orthorhombic Co5Nb in Cmmm, (1 0 0) surface plane, 7.1 Å film / DFT-r2SCAN / density of states within about 0.2 eV of the Fermi energy: 0.763 states/eV per atom / spin polarisation near the Fermi level: -16.41 % / maximum local spin moment: 1.978 Bohr magnetons
MoW9Ta2, (10-10)-oriented film, about 8 Å thick ({211} on the underlying cubic axes), with Re for the outermost W / DFT-HSE06 / density of states within about 0.2 eV of the Fermi energy: 0.602 states/eV per atom
rhombohedral Sc2AsTe in R-3m / DFT-r2SCAN / density of states within about 0.2 eV of the Fermi energy: 0.462 states/eV per atom / average Fermi velocity: 4.711 10⁵ m/s
hexagonal RhSr6Sb2 in P-62m, (10-10) surface plane, 7.5 Å film / DFT-r2SCAN / density of states within about 0.2 eV of the Fermi energy: 0.589 states/eV per atom
tetragonal Ca3Sr4 in I4/mmm, (1 0 1) surface plane, 9.1 Å film / DFT-r2SCAN / density of states within about 0.2 eV of the Fermi energy: 1.402 states/eV per atom
tetragonal Al4Ag in I4/mmm, (1 0 1) surface plane, 11.4 Å film / DFT-r2SCAN (remark: doubtful) / density of states within about 0.2 eV of the Fermi energy: 0.394 states/eV per atom
rhombohedral Zn2PdMg4 in R-3m, (0001) surface plane, 7.2 Å film / DFT-r2SCAN (remark: doubtful) / density of states within about 0.2 eV of the Fermi energy: 0.335 states/eV per atom
Mo2WNb3, (001)-oriented film, about 14 Å thick ({110} on the underlying cubic axes), with Si for the outermost Mo / DFT-r2SCAN / density of states within about 0.2 eV of the Fermi energy: 0.728 states/eV per atom
TaFeB4 in P6/mmm, (11-20) surface, 9.3 Å film / DFT-HSE06 (remark: doubtful: the cells may be in different spin or electronic states, so their differences needn't come from the stated change) / density of states within about 0.2 eV of the Fermi energy: 0.255 states/eV per atom
tetragonal CuIr2Ta in I4/mmm, (1 0 0) surface plane, 5.9 Å film / DFT-r2SCAN / density of states within about 0.2 eV of the Fermi energy: 0.706 states/eV per atom
hexagonal Pd2Ca6Ge in P-62m, (10-10) surface plane, 6.7 Å film / DFT-HSE06 / density of states within about 0.2 eV of the Fermi energy: 0.729 states/eV per atom
In2Mg2Ca3, (001)-oriented film, about 10 Å thick (on the ordered crystal's own axes), with Sr for the outermost Ca / DFT-r2SCAN / density of states within about 0.2 eV of the Fermi energy: 0.589 states/eV per atom
tetragonal MnW3V4 in P4/mmm, (1 1 0) surface plane, 10.6 Å film / DFT (LDA) / density of states within about 0.2 eV of the Fermi energy: 0.842 states/eV per atom
Mg3Rh2Zn4 in C2/m, (001) surface, 7.7 Å film / r2SCAN+SOC / density of states within about 0.2 eV of the Fermi energy: 0.394 states/eV per atom
monoclinic Ge2SbTe4 in C2/m, (1 1 0) surface plane, 11.6 Å film / DFT-HSE06 / density of states within about 0.2 eV of the Fermi energy: 0.230 states/eV per atom
GeBiTe3 in P21/m, sheet, 1 layer / rVV10 (remark: doubtful) / density of states within about 0.2 eV of the Fermi energy: 0.701 states/eV per atom